MoVSe2Te2 (Pm), sheet, 2 layers by v2-sregTM -> net moment 0.13 μB/atom
platinum bismuth arsenide PtBiAs (P2_13, no. 198) by MN15-L (remark: doubtful) -> reflectance at 589 nm 60.84 %, refractive index at 589 nm 4.141, extinction coefficient at 589 nm 3.983